Computed values

Formula  Space group  System  Functional  Remark  Result
near-interface Ga vacancy, Si3N4 on the polar faces of Al0.25Ga0.75N  -  site 0.7 Å inside Al0.25Ga0.75N from interface 1, where the metal face (0001) of Al0.25Ga0.75N meets Si3N4, with 4 N nearest neighbours  HISS  one site in one model; the same calculation in HSE06 missed its lab check  E(-1/-2) − EV, with EV of Al0.25Ga0.75N 2.82 eV; E(-2/-3) − EV, with EV of Al0.25Ga0.75N 3.36 eV
a free-standing (01-12) film of 8 cation layers cut from α (corundum, R-3c) Al2O3  -  indexed on a 4.8 × 4.8 × 13.0 Å cell, 2×2 cell, bare, doped with 1 La for Al per 97 Å² cell, dopants in the outermost cation layer  r2SCAN+rVV10  not checked against measurements  average change in bond vectors upon doping, cation layer 7 counted from the surface near the dopants 0.00 angstrom; average change in bond vectors upon doping, cation layer 8 counted from the surface near the dopants 0.00 angstrom
4H-SiC  -  vanadium replacing Si adjacent to a F interstitial defect, 4H polytype, charge -2, spin 1, on the hexagonal site of Si, about Cs symmetry, nucleus: F with 2 Si at 1.86 Å and 1 V at 1.92 Å, part of the defect, 1.92 Å from the atom with the most spin  r2SCAN on HSE06 geometries  in a test radical the isotropic part was over 25% off the all-electron value  Fermi contact hyperfine constant for ¹⁹F 6.14 MHz; anisotropic ¹⁹F hyperfine constant b (A∥ = a + 2b) 5.13 MHz
monoclinic HfO2  P21/c  Ba_Hf-W_Hf, charge -1, spin 1/2, about C1 symmetry, nucleus: Hf with 7 O at 2.04 to 2.30 Å, 3.4 Å from the atom with the most spin  DD-PBE0 on HSE06 geometries  hardly checked against measurements for such a metal; the isotropic part lacks core polarization  ¹⁷⁷Hf Fermi contact hyperfine interaction 26.2 MHz; ¹⁷⁷Hf anisotropic hyperfine parameter b (A∥ = a + 2b) 1.08 MHz
atomic Cl adsorbed on the Al-terminated (110) surface of D0₂₃ ZrAl3  -  simulation cell of 1.47 nm² in the surface plane  rev-vdW-DF2  not checked against measurements  average formation energy per adsorbate at a coverage of 9.5 nm⁻², relative to gas-phase Cl2 -2.23 eV; average formation energy per adsorbate at a coverage of 10.2 nm⁻², relative to gas-phase Cl2 -2.20 eV
luzonite Ga0.75Al0.25As  -  point defect Ba_Al, alloy with ordered site occupancies  hybrid DFT (HSE06)  -  closest barium–arsenic distance, charge state +1 2.91 angstrom; off-center displacement of Ba (charge state +1) 1.01 angstrom; closest barium–arsenic distance, charge state 0 2.93 angstrom; off-center displacement of Ba (charge state 0) 0.94 angstrom; closest barium–arsenic distance, charge state -1 2.98 angstrom; off-center displacement of Ba (charge state -1) 0.79 angstrom
hydrogen interstitial defect in a-Ga-Zn-O, Ga/Zn = 5/1  -  sample #4, 174 atoms  r2SCAN + transition-state theory  a learned potential made the glass; not checked against measurements  proton/deuteron diffusivity ratio (100 °C) 1.7; proton/deuteron diffusivity ratio (200 °C) 1.6; proton/deuteron diffusivity ratio (300 °C) 1.5
Ge(100)-(2×1), with one H on each dimer atom  -  etch step (*Ge)2(*GeH)GeH + HCl(g) → (*Ge)2GeHCl + *GeH2 (HCl breaking the Ge-Ge dimer bond), 1.28 nm² cell  HSE06-D3(BJ)//r2SCAN+rVV10  r2SCAN+rVV10 missed its lab check on barriers; a lower path may exist  energy barrier from the adsorbed reactants to the transition state 1.55 eV; overall Ea (max. rise from any state to a later state) 1.55 eV
P-4m2 Si3Ge with 2.5×10²⁰ N atoms/cm³ occupying 2.08% of the Ge positions  -  ordered alloy, charge-neutral dopants repeated periodically, cell at the pristine-host r2SCAN lattice, dopant site symmetry m (Cs), spin-orbit omitted  LAK on r2SCAN geometries  not checked against measurements; another form is close in energy, and other methods may prefer it  doping-induced shift of the lowest level of the split valence band edge (majority spin) -0.028 eV; share of the majority-spin VBM spectral weight carried by the lowest split level 63 %; doping-induced shift of the second-lowest level of the split valence band edge (majority spin) 0.045 eV; share of the valence-band-edge spectral weight in its second-lowest split component (majority spin) 31 %
AlN (10-10) face with all top aluminum sites singly occupied by OH and all top nitrogen sites singly occupied by hydrogen  -  surface O atom (bonded to Al, and to In of the adsorbate; accepting an H bond from N, accepting an H bond from O; level with the adsorbate-free surface's top heavy atom) beside the adsorbed product of the step O-H* + InMe3 → O-InMe2* + CH4, at a coverage of 1.08/nm²  r2SCAN ΔSCF on r2SCAN+rVV10 geometries  its lab check passed, but had no case like this; the surface is metastable, as it has a lower form; the product may have lower forms  O 1s BE (vs. E_vac of the adsorbate-free surface, one-point calibration to experiment) 534.08 eV
a-GaZnO (Ga:Zn = 2:1)  -  O atom (neighbours Ga at 1.85 Å (which has 5 O), Zn at 1.88 Å (4 O), Zn at 1.95 Å (4 O)), quenched sample no. 7, free of defects  HSE06 ΔSCF on r2SCAN geometries  not checked against measurements; a learned potential made the glass  ΔEB(O 1s) with respect to the pristine-film O average -0.89 eV
solid Al2(tmeda)(Me)6  -  P21/c molecular crystal with 2 formula units in the primitive unit cell  rev-vdW-DF2  this method missed its lab check on differences between like compounds; melting and decomposition are ignored; this method overstates metal-organics' vapor pressures, on average over tenfold; this functional's sublimation energies depend on the pseudopotentials  log10(p_vap/Pa) at 100 °C -0.5; log10(p_vap/Pa) at 150 °C 1.7
Sn substituting for Al at the coincidence interface of Al-terminated θ-CuAl2(001) with TiN(001)  -  solute coverage 1 atom per 0.72 nm², 1:4 coincidence cell, 0° rotation, TiN strained 0.3% and 0.3%  DFT (r2SCAN)  not checked against measurements; an idealized interface, with no sites tried inside the TiN  free surface segregation energy, bulk CuAl2 substitutional site → CuAl2 fracture surface (negative when surface-bound) -0.84 eV
non-crystalline In–Ga–Zn oxide with [In]:[Ga]:[Zn] = 3:2:1  -  Ga atom (bonded to 4 O; 3.81 Å from the defect) at interstitial H (charge -1; as H on metal; nearest metals Zn at 1.7 Å, Zn at 1.8 Å, Ga at 3.1 Å, Zn at 3.1 Å and Ga at 3.2 Å)  DFT (r2SCAN)  not checked against measurements; a learned potential made the glass; usually not the lowest form at this charge; without the cell's charged background, about 0.2 eV higher per unit of positive charge; with the core hole its sign may differ  Ga 1s binding energy shift without final-state effects, relative to the Ga average in the defect-free film -0.42 eV; initial-state gallium 1s core-electron binding energy minus that of the same atom without the defect -0.18 eV
reaction SiH3CH3* → SiH2CH3* + H* on Si-terminated C54-TiSi2(111) precovered with 3.9 (Cp) per nm²  -  simulation cell of 1.82 nm² in the surface plane  harmonic transition-state theory on optB88-vdW//rev-vdW-DF2  the same calculation in rev-vdW-DF2 missed its lab check on clean surfaces' barriers; the layer has a lower arrangement that the search missed  decadic logarithm of the forward rate coefficient in s⁻¹ at 200 °C -0.3; decadic logarithm of the forward rate coefficient in s⁻¹ at 300 °C 1.6; decadic logarithm of the forward rate coefficient in s⁻¹ at 400 °C 2.9; log₁₀ of the reaction probability per gas-surface collision at 300 °C, without blocking by the layer -10.0
iridium oxide (IrO2)  P42/mnm  C bound to the Ir vacancy, nearest neighbors of C: 3 O  DFT (r2SCAN)  -  energy quantum of the softest of the three localised carbon vibrations with the host held fixed 81 meV; second-lowest of the three local vibrational mode energies of C (host atoms fixed) 142 meV; energy of the highest of the three local vibrational modes of C in a frozen host lattice 144 meV